Computed values

tetragonal AuCu4 (I4/mmm)
functional: r²SCAN
mean atomic volume: 12.7 Å³ per atom

tetragonal cesium tin trichloride (I4/mcm), lattice fixed to that of CsSnBr3
functional: MACE-MPA-0 (machine-learned potential)
frequency of the lowest Γ-point optical mode (negative values denote imaginary frequencies): -136.9 cm-1

trigonal C6NbSi3Ta2 (P3m1)
functional: r²SCAN
frequency of the lowest Γ-point optical mode (negative values denote imaginary frequencies): 46.25 cm-1

triclinic BrCl2In (P1)
functional: rVV10
mean atomic volume: 28.5 Å³ per atom

CuAu-type IrNb, under biaxial strain of -0.8% in the (110) plane
functional: r²SCAN
frequency of the lowest Γ-point optical mode (negative values denote imaginary frequencies): 146.7 cm-1

monoclinic ordered CaHf0.5Zr0.5As2 (P2/m)
functional: PBEsol
frequency of the lowest Γ-point optical mode (negative values denote imaginary frequencies): 82.59 cm-1

CaInCrF6 (P312), on the lattice of CaInVF6
functional: PBEsol
maximum local spin moment: 2.510 μ_B

orthorhombic AgCNO (Cmcm)
functional: PBEsol+D3(BJ)
remark: doubtful: it relaxed to a cell whose proportions differ from the given one's by over 8%
mean atomic volume: 13.8 Å³ per atom

zinc-blende mercury selenide (F-43m), under biaxial strain of -1% in the (110) plane
functional: PET-OMat-S (machine-learned potential)
frequency of the lowest Γ-point optical mode (negative values denote imaginary frequencies): 116.2 cm-1

trigonal S6SnTiZr (P3m1)
functional: HSE06+D3(BJ)
frequency of the lowest Γ-point optical mode (negative values denote imaginary frequencies): 30.12 cm-1

orthorhombic AsRhTe (Pca21)
functional: N12
mean atomic volume: 19.2 Å³ per atom

K3MgCdBiO6 (C2)
functional: PBEsol
enthalpy of formation: -1.55 eV atom⁻¹

Zn2SnGeN4 (I-4), -1% uniaxial strain along [001]
functional: r²SCAN
mean transverse strain ε_trans: 0.385 %

Ba2LaNbO6 (I4/m)
functional: HSE06
computed energy gap: 4.58 eV

tetragonal InNiZr2 (P4/mmm)
functional: optB86b-vdW
enthalpy of formation: -0.35 eV atom⁻¹

tetragonal Al2Au2Y (I4/mmm)
functional: MS-B86bl
DOS within ~0.2 eV of EF: 0.472 states/eV per atom